Computed values

compound  symmetry  case  functional  remark  result
AgPbBi3Te3  Pm-3m  -  r²SCAN+rVV10  -  theoretical density 8.79 g/cc; energy relative to the most stable decomposition products 196 meV/atom; cohesive energy of the solid 2.72 eV per atom; N(EF) 0.419 per eV per atom
MoVSc2C4  P63/mmc  -  r²SCAN  -  total magnetic moment per atom 0.00 μB/atom
calcite-type indium orthoborate(10-14) surface  -  -  r²SCAN  -  IP 7.12 eV
W4Ga3CoY4O24  P1  -  r²SCAN+rVV10  -  shear modulus G 100 GPa; modulus of elasticity 256 GPa
MoPt2-type Pt2W  -  spin-orbit: if heavy  Ziman's formula (on r²SCAN's electron-phonon coupling, with PBEsol's spin-orbit correction)  -  d ln ρe-ph/dT at T = 300 K (r2SCAN, SOC-corrected where applicable) 0.352 % per K
ReBiO4(1 0 0) surface  Cmcm  -  r²SCAN  -  electron work function 3.50 eV
pyrochlore gadolinium stannate(3 3 1) surface  -  -  r²SCAN  may be polar  surface energy 1.55 J m⁻²
Ag3Li4Se(1 5 0) surface  Cmcm  -  r²SCAN  -  surface energy 0.62 J m⁻²
Bi2SnAl8KSb7  R3m  -  r²SCAN  -  atomic volume 31.3 Å³/atom
WAl2O6  P42/mnm  temperature: 300, grain: 20  r²SCAN+U  -  r²SCAN+U Boltzmann transport lattice thermal conductivity κ_lat along [001] at 300 K 14.43 W m-1 K-1
K2SiS4  C2  -  HSE06  -  calculated smallest direct band-gap energy Eg,dir 3.97 eV
LiSiAsO5  P321  temperature: 300  Boltzmann equation in PET-MAD, on a structure that the potential relaxed and DFT didn't  -  coherence fraction κC/κL at 300 K (MLIP, BTE) 3.23 %; four-phonon scattering rate normalized to the total rate for heat-carrying phonons at 300 K (BTE with MLP force constants) 6.3 %; phonon mean free path at 50% cumulative lattice thermal conductivity at 300 K (BTE, machine-learning potential) 76.6 nm; a-axis lattice thermal conductivity at 300 K (BTE, machine-learned potential) 14.20 W m-1 K-1; lattice thermal conductivity κb at 300 K from BTE calculations with an ML potential 14.20 W m-1 K-1; lattice thermal conductivity along the c axis at 300 K (BTE, MLIP) 11.72 W m-1 K-1
LiNiCrP2O8  Cm  -  r²SCAN+U  -  atomic volume 10.0 Å³/atom
CsRbTlAsTe3  P213  temperature: 300  r²SCAN+rVV10  -  κph ∥ c (300 K, BTE, r2SCAN) 0.26 W m-1 K-1
CoLiCs2H6  P-3m1  -  HSE06  -  calculated smallest direct band-gap energy Eg,dir 4.49 eV; calculated band gap with SOC 4.42 eV
MgP2  I4122  -  r²SCAN  -  theoretical density 2.21 g/cc; energy relative to the most stable decomposition products 65 meV/atom; cohesive energy of the solid 3.30 eV per atom